compound, symmetry, system, theory, remark, ω_max(Γ) [cm⁻¹]
Ga2Al2N3P, P3m1, +1.6% biaxial strain in the (0001) plane, PBEsol, without LO-TO splitting, 712